First-principles data

Q: What does DFT (r2SCAN) give for a Ga atom (with a share of the trapped electrons; neighbours O at 1.87, 1.91, 2.09 and 2.10 Å; nearest metal Zn at 2.50 Å; 1.81 Å from the defect) at an O vacancy (charge 0; the missing O was bonded to 1 Ga and 3 Zn; nearest metals Zn at 1.7 Å, Ga at 1.8 Å, Zn at 2.2 Å, Zn at 3.3 Å and Zn at 3.5 Å) in reduced-density amorphous InGaZnO4 (ρ = 5.53 g cm⁻³) (remark: a learned potential made the glass)?
A: The change in s-orbital occupation in the atomic sphere relative to the same atom in the defect-free structure is 0.06.

Q: What does DFT (r2SCAN) give for an In atom (with a share of the trapped electrons; neighbours O at 2.10, 2.16, 2.16, 2.18 and 2.52 Å; nearest metal Ga at 3.19 Å; 2.14 Å from the defect) at an O vacancy (charge 0; the missing O was bonded to 3 In and 1 Ga; nearest metals In at 2.1 Å, In at 2.1 Å, Ga at 2.2 Å, In at 2.4 Å and In at 2.6 Å) in amorphous indium gallium zinc oxide with an atomic ratio of In:Ga:Zn = 3:1:1 (remark: a learned potential made the glass; it may ionize in a larger cell)?
A: The change in s-orbital occupation in the atomic sphere relative to the same atom in the defect-free structure is 0.06.

Q: What does DFT (r2SCAN) give for a Ga atom (with a share of the trapped electrons; neighbours O at 1.86, 1.88 and 2.01 Å; nearest metal In at 2.70 Å; 1.6 Å from the defect) at an O vacancy (charge 0; the missing O was bonded to 1 In and 2 Ga; nearest metals Ga at 1.6 Å, In at 1.6 Å, Ga at 2.7 Å, Ga at 3.0 Å and In at 3.2 Å) in In-Ga-O in the amorphous phase (In:Ga at. ratio 1:1) (remark: a learned potential made the glass)?
A: The change in s-orbital occupation in the atomic sphere relative to the same atom in the defect-free structure is 0.09.

Task: estimate the DFT (r2SCAN) result for an In atom (with a share of the trapped electrons; neighbours O at 2.13, 2.13, 2.22 and 2.31 Å; nearest metal Ga at 2.57 Å; 3.84 Å from the defect) at interstitial H (charge -1; as a hydroxyl; nearest metals Zn at 2.4 Å, Zn at 2.6 Å, Ga at 2.7 Å, In at 2.8 Å and In at 2.8 Å) in amorphous indium gallium zinc oxide with an atomic ratio of In:Ga:Zn = 4:2:3 (remark: a learned potential made the glass; metals trap two of the electrons, and in HSE06 such forms are almost never as stable as charge +1).
Answer: change in s-orbital occupation in the atomic sphere relative to the same atom in the defect-free structure 0.14

Q: What does DFT (r2SCAN) give for a Zn atom (with a share of the trapped electrons; neighbours O at 2.02, 2.07 and 2.08 Å; nearest metal Zn at 2.51 Å; 1.6 Å from the defect) at an O vacancy (charge 0; the missing O was bonded to 2 In and 2 Zn; nearest metals Zn at 1.6 Å, Zn at 1.7 Å, In at 1.9 Å, In at 2.6 Å and Ga at 3.4 Å) in amorphous indium gallium zinc oxide with an atomic ratio of In:Ga:Zn = 2:1:2 (remark: a learned potential made the glass)?
A: The change in s-orbital occupation in the atomic sphere relative to the same atom in the defect-free structure is 0.06.

Q: What does DFT (r2SCAN) give for an In atom (with a share of the trapped electrons; neighbours O at 2.12, 2.15, 2.28, 2.28 and 2.44 Å; nearest metal In at 3.09 Å; 2.09 Å from the defect) at an O vacancy (charge 0; the missing O was bonded to 3 In; nearest metals In at 1.7 Å, In at 2.1 Å, In at 2.3 Å, In at 3.3 Å and In at 4.0 Å) in amorphous In2O3 (remark: a learned potential made the glass; the structure isn't a minimum in HSE06; it may ionize in a larger cell)?
A: The change in s-orbital occupation in the atomic sphere relative to the same atom in the defect-free structure is 0.05.

Q: What does DFT (r2SCAN) give for a Ga atom (with a share of the trapped electrons; neighbours O at 1.92, 1.97, 2.00 and 2.10 Å; nearest metal Ga at 2.43 Å; 5.37 Å from the defect) at interstitial H (charge -1; as a hydroxyl; nearest metals Ga at 2.4 Å, Ga at 2.4 Å, Ga at 2.5 Å, Ga at 2.8 Å and Ga at 3.2 Å) in amorphous Ga2O3 (remark: a learned potential made the glass; metals trap two of the electrons, and in HSE06 such forms are almost never as stable as charge +1; includes a lasting rearrangement of the glass)?
A: The change in s-orbital occupation in the atomic sphere relative to the same atom in the defect-free structure is 0.10.

Q: What does DFT (r2SCAN) give for a Zn atom (with a share of the trapped electrons; neighbours O at 2.02, 2.05 and 2.07 Å; nearest metal Zn at 2.51 Å; 5.13 Å from the defect) at interstitial H (charge -1; as a hydroxyl; nearest metals Zn at 2.5 Å, Zn at 2.6 Å, Zn at 2.7 Å, Ga at 2.8 Å and Ga at 2.8 Å) in amorphous indium gallium zinc oxide with an atomic ratio of In:Ga:Zn = 1:3:6 (remark: a learned potential made the glass; metals trap two of the electrons, and in HSE06 such forms are almost never as stable as charge +1)?
A: The change in s-orbital occupation in the atomic sphere relative to the same atom in the defect-free structure is 0.07.

Q: What does DFT (r2SCAN) give for an In atom (with a share of the trapped electrons; neighbours O at 2.15, 2.16, 2.30, 2.37 and 2.48 Å; nearest metal In at 2.82 Å; 2.36 Å from the defect) at interstitial H (charge -1; as a hydroxyl; nearest metals In at 2.4 Å, Zn at 2.5 Å, In at 2.5 Å, In at 2.8 Å and In at 2.9 Å) in amorphous indium gallium zinc oxide with an atomic ratio of In:Ga:Zn = 4:1:1 (remark: a learned potential made the glass; metals trap two of the electrons, and in HSE06 such forms are almost never as stable as charge +1; includes a lasting rearrangement of the glass)?
A: The change in s-orbital occupation in the atomic sphere relative to the same atom in the defect-free structure is 0.07.

Q: What does DFT (r2SCAN) give for a Zn atom (with a share of the trapped electrons; neighbours O at 1.97, 1.97 and 2.20 Å; nearest metal Zn at 2.47 Å; 3.68 Å from the defect) at interstitial H (charge -1; as a hydroxyl; nearest metals Ga at 2.5 Å, Ga at 2.6 Å, Ga at 2.6 Å, In at 2.7 Å and Ga at 3.4 Å) in amorphous indium gallium zinc oxide with an atomic ratio of In:Ga:Zn = 1:2:1 (remark: a learned potential made the glass; metals trap two of the electrons, and in HSE06 such forms are almost never as stable as charge +1; includes a lasting rearrangement of the glass)?
A: The change in s-orbital occupation in the atomic sphere relative to the same atom in the defect-free structure is 0.06.

Q: What does DFT (r2SCAN) give for an In atom (with a share of the trapped electrons; neighbours O at 2.11, 2.19 and 2.33 Å; nearest metal Ga at 2.99 Å; 2.05 Å from the defect) at an O vacancy holding one H (charge -1; as H on metal; the missing O was bonded to 2 In and 1 Ga; nearest metals Ga at 1.8 Å, In at 1.8 Å, In at 2.0 Å, Ga at 3.2 Å and Ga at 3.2 Å) in amorphous indium gallium zinc oxide with an atomic ratio of In:Ga:Zn = 1:3:2 (remark: a learned potential made the glass; it may ionize in a larger cell; metals trap two of the electrons, and in HSE06 such forms are almost never as stable as charge +1)?
A: The change in s-orbital occupation in the atomic sphere relative to the same atom in the defect-free structure is 0.29.

Task: estimate the DFT (r2SCAN) result for a Ga atom (with a share of the trapped electrons; neighbours O at 1.84, 1.86 and 1.91 Å; nearest metal Ga at 2.59 Å; 1.44 Å from the defect) at an O vacancy (charge 0; the missing O was bonded to 2 Ga and 1 Zn; nearest metals Ga at 1.4 Å, Ga at 1.6 Å, Zn at 1.7 Å, Zn at 3.3 Å and Zn at 3.4 Å) in amorphous Ga-Zn oxide (Ga:Zn = 1:5) (remark: a learned potential made the glass).
Answer: change in s-orbital occupation in the atomic sphere relative to the same atom in the defect-free structure 0.06

Q: What does DFT (r2SCAN) give for an In atom (with a share of the trapped electrons; neighbours O at 2.12, 2.14 and 2.30 Å; nearest metal Ga at 2.71 Å; 2.6 Å from the defect) at an O vacancy holding one H (charge -1; as H on metal; the missing O was bonded to 1 Ga and 2 Zn; nearest metals Zn at 2.0 Å, Zn at 2.0 Å, Ga at 2.1 Å, In at 2.6 Å and Ga at 3.3 Å) in amorphous indium gallium zinc oxide with an atomic ratio of In:Ga:Zn = 5:1:3 (remark: a learned potential made the glass; metals trap two of the electrons, and in HSE06 such forms are almost never as stable as charge +1)?
A: The change in s-orbital occupation in the atomic sphere relative to the same atom in the defect-free structure is 0.15.

Task: estimate the DFT (r2SCAN) result for an In atom (with a share of the trapped electrons; neighbours O at 2.05, 2.10 and 2.24 Å; nearest metal Ga at 2.62 Å; 2.09 Å from the defect) at an O vacancy holding one H (charge -1; as H on metal; the missing O was bonded to 2 In, 1 Ga and 1 Zn; nearest metals Ga at 2.1 Å, In at 2.1 Å, Zn at 2.4 Å, In at 2.5 Å and In at 3.6 Å) in amorphous In-Ga-Zn oxide (In:Ga:Zn = 3:2:1) (remark: a learned potential made the glass; metals trap two of the electrons, and in HSE06 such forms are almost never as stable as charge +1; includes a lasting rearrangement of the glass).
Answer: change in s-orbital occupation in the atomic sphere relative to the same atom in the defect-free structure 0.14

Task: estimate the DFT (r2SCAN) result for a Zn atom (with a share of the trapped electrons; neighbours O at 1.99, 1.99 and 2.01 Å; nearest metal Zn at 2.64 Å; 1.71 Å from the defect) at an O vacancy (charge 0; the missing O was bonded to 4 Zn; nearest metals Zn at 1.7 Å, Zn at 1.8 Å, Zn at 2.0 Å, Zn at 2.1 Å and Zn at 2.8 Å) in amorphous indium gallium zinc oxide with an atomic ratio of In:Ga:Zn = 1:1:4 (remark: a learned potential made the glass).
Answer: change in s-orbital occupation in the atomic sphere relative to the same atom in the defect-free structure 0.05

Q: What does DFT (r2SCAN) give for a Zn atom (with a share of the trapped electrons; neighbours O at 1.98, 2.00 and 2.07 Å; nearest metal Ga at 2.35 Å; 5.37 Å from the defect) at an O vacancy holding one H (charge -1; as H on metal; the missing O was bonded to 2 Ga and 1 Zn; nearest metals Zn at 1.6 Å, Ga at 1.8 Å, Zn at 3.0 Å, Ga at 3.2 Å and Zn at 3.3 Å) in Ga-Zn-O in the amorphous phase (Ga:Zn at. ratio 1:2) (remark: a learned potential made the glass; metals trap two of the electrons, and in HSE06 such forms are almost never as stable as charge +1)?
A: The change in s-orbital occupation in the atomic sphere relative to the same atom in the defect-free structure is 0.09.

Q: What does DFT (r2SCAN) give for a Ga atom (with a share of the trapped electrons; neighbours O at 1.85, 1.88 and 1.90 Å; nearest metal In at 2.55 Å; 1.7 Å from the defect) at an O vacancy (charge 0; the missing O was bonded to 1 In, 1 Ga and 2 Zn; nearest metals Ga at 1.7 Å, In at 1.9 Å, Zn at 2.4 Å, Zn at 2.9 Å and Zn at 2.9 Å) in amorphous indium gallium zinc oxide with an atomic ratio of In:Ga:Zn = 3:1:2 (remark: a learned potential made the glass; includes a lasting rearrangement of the glass)?
A: The change in s-orbital occupation in the atomic sphere relative to the same atom in the defect-free structure is 0.10.

Task: estimate the DFT (r2SCAN) result for an In atom (with a share of the trapped electrons; neighbours O at 2.08, 2.18, 2.33 and 2.57 Å; nearest metal Zn at 2.82 Å; 3.64 Å from the defect) at interstitial H (charge -1; as a hydroxyl; nearest metals Zn at 2.4 Å, Zn at 2.4 Å, Zn at 2.5 Å, In at 2.7 Å and In at 3.0 Å) in In-Zn-O in the amorphous phase (In:Zn at. ratio 1:1) (remark: a learned potential made the glass; it may ionize in a larger cell; metals trap two of the electrons, and in HSE06 such forms are almost never as stable as charge +1).
Answer: change in s-orbital occupation in the atomic sphere relative to the same atom in the defect-free structure 0.16